Calculated properties

## clean (110) surface of molybdenum, band of the rock of CH3 bonded to N (the 2nd highest in wavenumber of 4 such; one mode per cell) at the reacting site before the step NMe2* → MeN=CH2* + H* (earlier: NMe2 is adsorbed alone), 1.1 nm² per periodic cell
rev-vdW-DF2 results
remark: not checked against measurements
absolute IR intensity A per cell (E-field perpendicular to the surface): 0.0 km/mol

## a-SiO2 with 4.1 surface OH sites per nm², band of the O-C stretch of CH3 bonded to O (one mode per cell) at the reacting site after the step O-H* + SiMe3(OMe) → O-SiMe2(OMe)* + CH4, 1.5 nm² per periodic cell
GGA-PBEsol results
remark: not checked against measurements; one small patch, and a learned potential made the glass; the product may have lower forms
absolute IR intensity A per cell (E-field perpendicular to the surface): 0.7 km/mol

## a-InGaZnO4 with 6.9 surface OH sites per nm², band of the Al-O stretch of O bonded to Al and two Zn (one mode per cell) at the reacting site after the step O-H* + O-AlCl2* → (O)2AlCl* + HCl (earlier: AlCl3 monomer binds at O-H and loses Cl as HCl), 1.2 nm² per periodic cell
GGA-PBEsol results
remark: not checked against measurements; one small patch, and a learned potential made the glass; other bonds also changed, which the equation doesn't show; the product may have lower forms
absolute IR intensity A per cell (E-field perpendicular to the surface): 13 km/mol

## clean (0001) surface of ruthenium, band of the rock of CH3 bonded to O (2 modes per cell) at the reacting site before the step OMe* → H2C=O* + H* (earlier: OMe is adsorbed alone), 1.0 nm² per periodic cell
rev-vdW-DF2 results
remark: not checked against measurements
absolute IR intensity A per cell (E-field perpendicular to the surface): 0.0 km/mol

## otherwise H-covered Si(110), band of the rock of SiH2 bonded to Ge and Si (mixed with the rock of SiH3 bonded to Si; one mode per cell) at the reacting site after the step Si2H6(g) → Si2H5* + H* (at two bonded surface atoms (bare Si and bare Ge)), 1.3 nm² cell
rev-vdW-DF2 results
remark: not checked against measurements; the product may have lower forms; less sure, as it couples to atoms that were held
absolute IR intensity A per cell (E-field perpendicular to the surface): 0.5 km/mol

## β-Si3N4(0001) surface terminated with 6.0 NH2 and 6.0 NH per nm², band of the rock of CH3 bonded to N (the highest in wavenumber of 3 such; 2 modes per cell) at the reacting site after the step N-H* + HfCp(NMe2)3 → N-Hf(C5H5)(NMe2)2* + HNMe2, 1.5 nm² per periodic cell
GGA-PBEsol results
remark: not checked against measurements; the product may have lower forms; rough, from few k-points
I_IR per cell (in-plane, x + y): 84 km/mol

## AlN(10-10), with one OH on each top Al and one H on each top N, band of the rock of CH3 bonded to N (the highest in wavenumber of 3 such; 3 modes per cell) at the reacting site after the step O-H* + Hf(NMe2)4 → O-Hf(NMe2)3* + HNMe2, 0.9 nm² cell
r2SCAN+rVV10 results
remark: not checked against measurements; noisy force constants; the product may have lower forms
absolute IR intensity A per cell (E-field perpendicular to the surface): 14 km/mol

## hydroxylated monoclinic HfO2(-111), with 2.3 terminal OH and 2.3 bridging OH per nm², band of the Hf-O stretch of OH bonded to Hf (one mode per cell) at the reacting site before the step O-H* + SiCl4 → O-SiCl3* + HCl, 1.3 nm² cell
GGA-PBEsol results
remark: not checked against measurements; less sure, as it couples to atoms that were held
absolute IR intensity A per cell (E-field perpendicular to the surface): 22 km/mol